Calculated properties

α-cristobalite SiO2(101) with 4.9 single silanols per nm², reaction O-SiMe(NMe2)2* + H2O → O-SiMe(NMe2)(OH)* + HNMe2 (co-reactant's ligand exchange; following O-H* + SiMe(NMe2)3 → O-SiMe(NMe2)2* + HNMe2; the grafted Si is bonded to one O of the surface), 1.63 nm² cell; r2SCAN+rVV10 (remark: not checked against measurements); reactant adsorption energy (negative if bound): -0.77 eV; reaction energy with reactants and products at infinite separation: -0.20 eV; energy of reaction ΔEr at the most favourable site studied (reactants and products both separated): -0.63 eV
clean InAs(001)(2×4)-β2, reaction SiH4(g) → SiH3* + H* (dissociative adsorption; SiH3 goes to the As atom and H to the In atom) at a threefold atom at the trench's edge and the dimer atom that it bears (bare In and bare As), surface supercell of 2.96 nm²; HSE06-D3(BJ)//r2SCAN+rVV10 (remark: not checked against measurements); adsorption energy before reaction (negative if bound): -0.50 eV; E(product) − E(separated reactants): -0.61 eV